First-principles data

When N_O defect near the interface between amorphous HfO₂ and the amorphous InGaZn₄O₇ beneath it (z = 2.8 Å into a-HfO₂ (z = 0 at interface 2), bonding neighbors: 3 Hf, 1 Zn) is calculated with TASK (remark: one site in one model; a metastable level in HSE06; includes a wider rearrangement of the stack; the same calculation in HSE06 missed its lab check), the (+3/+2) charge transition level above the VBM of amorphous InGaZn₄O₇ is 0.64 eV. When C_i near the a-Al₂O₃/a-InGaZn₄O₇ interface (in a-Al₂O₃, 2.0 Å from interface 2, bonded to 1 Al + 2 O for q = +2 and 2 Al + 1 O for q = 0) is calculated with TASK (remark: one site in one model; one charge is only metastable; includes a wider rearrangement of the stack; not converged with the cell's size; the same calculation in HSE06 missed its lab check), the (+2/+1) charge transition level above the VBM of amorphous InGaZn₄O₇ is 2.85 eV and the (+2/0) charge transition level above the VBM of amorphous InGaZn₄O₇ is 2.42 eV.